Computed values

1. amorphous In$_{0.79}$Zn$_{0.15}$Mg$_{0.06}$O$_{x}$: r2SCAN (remark: a learned potential made the glass) static dielectric constant 15.4
2. amorphous Al$_{0.79}$Hf$_{0.21}$O$_{x}$: r2SCAN (remark: a learned potential made the glass) static dielectric constant 10.6